DFT results

aluminum nitride, Be replacing Al paired with Sc replacing Al, charge +1, spin 1, about C1 symmetry, nucleus: Al with 4 N at 1.86 to 1.89 Å, 1.89 Å from the atom with the most spin | HSE06 (remark: the isotropic part lacks core polarization) | ²⁷Al Fermi contact coupling A_iso: -13.6 MHz | axial part b of the aluminum-27 hyperfine interaction (A∥ = A_iso + 2b): 0.45 MHz
alpha-Al2O3 (R-3c), Re on Al's site, charge +1, spin 3/2, about C3 symmetry, nucleus: Al with 6 O at 1.85 to 1.97 Å, 3.3 Å from the atom with the most spin, mean of 3 alike | HSE06 (remark: the isotropic part lacks core polarization) | ²⁷Al Fermi contact coupling A_iso: 5.52 MHz | axial part b of the aluminum-27 hyperfine interaction (A∥ = A_iso + 2b): 0.78 MHz